{"formula": "CsKSr2STe2", "sg": "Cm, monoclinic", "xc": "r2SCAN", "remark": "doubtful: the cell and its end members may not have kept one structure", "Cs2Sr2STe2–K2Sr2STe2 mixing energy (C2/m endmembers as reference) [meV/atom]": 12.08}